crystal; case; functional; remark; removal energy (at the easiest site found, with any ligands taken from the surface) [eV]
initially bare NiSi(010) surface (Pnma, shortest axis b) at an adsorbed H coverage of 28.3 nm⁻²; removal of one surface atom as SiH4(g), lateral cell area of 1.13 nm²; rev-vdW-DF2//r2SCAN+rVV10; "not checked against measurements; a rebuilt layer, which a real surface needn't reach; an upper bound; the starting surface has a lower form"; 0.98